Calculated properties

Task: estimate the TASK result for the N_Si point defect near the Si4O5N2/Si(001) interface (Si side of interface 1, d = 2.1 Å) (remark: one site in one model; includes a wider rearrangement of the stack; the same calculation in HSE06 missed its lab check).
Answer: +1/0 CTL with respect to the VBM of Si 0.75 eV and 0/-1 CTL with respect to the VBM of Si 0.98 eV

Q: What does TASK give for H interstitial near the Si(111) interface with Si3N4 (0.9 Å deep in the amorphous Si3N4 measured from interface #1, number of N bonds 1 for charge +1 e and 1 for charge -1 e) (remark: one site in one model; the H stays a proton, with its electrons on the stack's own atoms; the same calculation in HSE06 missed its lab check)?
A: The +1/-1 CTL with respect to the VBM of Si is 1.00 eV.

Q: What does TASK give for an O-vacancy center plus extra H in the near-interface region of the HfO2/Si(001) structure (d = 1.1 Å from interface 1 (upper Si(001)/a-HfO2 interface) into amorphous HfO2) (remark: one site in one model; one charge is only metastable; the same calculation in HSE06 missed its lab check)?
A: The +1/0 CTL with respect to the VBM of Si is 1.40 eV.

Task: estimate the HSE result for V_O near the SiO2/Si(111) interface (site in the amorphous SiO2 film, 2.4 Å off interface 1, CN = 2 (Si)) (remark: one site in one model; a metastable level; the carrier is trapped on other atoms nearby; its rebonding leaves an atom further out short of a bond; this method missed its lab check).
Answer: +2/+1 CTL with respect to the VBM of Si 0.01 eV, thermodynamic transition level (+2/+1), energy below the conduction band minimum of Si 1.12 eV, trap energy E_T − E_V for the +2/+1 transition, with respect to the a-SiO2 valence band 3.54 eV and E_CBM(a-SiO2) − ε(+2/+1) 3.94 eV

Q: What does r²SCAN give for H_i near the interfaces of HfO2 with a SiO2 interlayer on Si(110) (6.5 Å into the Si from interface 1, the upper (110) face of Si against SiO2, bonded to 2 Si at charge +1, bonded to 1 Si at charge -1) (remark: one site in one model; a metastable level in HSE06; the same calculation in HSE06 missed its lab check)?
A: The +1/0 CTL with respect to the VBM of Si is 0.69 eV and the 0/-1 CTL with respect to the VBM of Si is 0.44 eV.

Q: What does r²SCAN give for H_i near the interfaces of Hf0.5Zr0.5O2 with a SiO2 interlayer on Si(001) (first SiO2/Hf0.5Zr0.5O2 interface (no. 2), 2.3 Å into the amorphous Hf0.5Zr0.5O2, 1 O bonding in the +1 charge state, 2 Hf bonding in the -1 charge state) (remark: one site in one model; one charge is only metastable; the glass itself may hold the carrier; includes a wider rearrangement of the stack; the H stays a proton, with its electrons on the stack's own atoms; not converged with the cell's size; the same calculation in HSE06 missed its lab check)?
A: The +1/0 CTL with respect to the VBM of Si is 1.42 eV.